When HfSi2 (Cmcm, orthorhombic) (0.2 at.% Si-rich) is calculated with RPBE + transition-state theory with r2SCAN vibrations (remark: the same calculation in r2SCAN missed its lab check on diffusion in compounds; a lower path may exist), the Ea of the net-transport (non-tracer) diffusivity of Hf along a at 300 °C is 3.34 eV, the log10 of the mass-transport (non-tracer) diffusion coefficient of Hf along the a axis in cm²/s at 100 °C is -46.8, the log10 of the mass-transport (non-tracer) diffusion coefficient of Hf along the a axis in cm²/s at 300 °C is -31.1 and the log10 of the mass-transport (non-tracer) diffusion coefficient of Hf along the a axis in cm²/s at 400 °C is -26.7.

When HfAl (Cmcm) (0.2 at.% excess Hf) is calculated with RPBE + transition-state theory with r2SCAN vibrations (remark: the same calculation in r2SCAN missed its lab check on diffusion in compounds; a lower path may exist), the -d ln D/d(1/kBT) at 300 °C, D being the net-transport (not tracer) diffusivity of Hf along b is 3.36 eV, the log₁₀ of the b-axis Hf diffusivity for net mass transport (not the tracer diffusivity) in cm²/s at 100 °C is -49.2, the log₁₀ of the b-axis Hf diffusivity for net mass transport (not the tracer diffusivity) in cm²/s at 300 °C is -33.3 and the log₁₀ of the b-axis Hf diffusivity for net mass transport (not the tracer diffusivity) in cm²/s at 400 °C is -28.9.

When Hf2Si (I4/mcm, tetragonal) (0.2 at.% Si-rich) is calculated with r2SCAN + transition-state theory with r2SCAN vibrations (remark: this method missed its lab check on diffusion in compounds; a lower path may exist), the local Arrhenius slope −kB ∂ln D/∂(1/T) at 300 °C for net-transport, non-tracer D of Hf within the basal plane is 5.08 eV, the log10 D of Hf (D in cm²/s, net transport, not tracer) at 100 °C, perpendicular to the c axis is -70.0, the log10 D of Hf (D in cm²/s, net transport, not tracer) at 300 °C, perpendicular to the c axis is -46.1, the log10 D of Hf (D in cm²/s, net transport, not tracer) at 400 °C, perpendicular to the c axis is -39.4, the pre-exponential factor of the net-transport (non-tracer) diffusion coefficient of Hf in the basal plane is 0.04 cm²/s and the activation volume for Hf diffusion perpendicular to the c axis, net transport rather than tracer is 1.06 atomic volumes.